Computed values

We ran r2SCAN on the (001) surface of IrBH in P4/nmm and found that its electron work function is 6.2 eV.
We ran r2SCAN on Rb2HfO2(O2) in C2/c and found that its shear modulus μ is 19 GPa and its Young's modulus E is 51 GPa.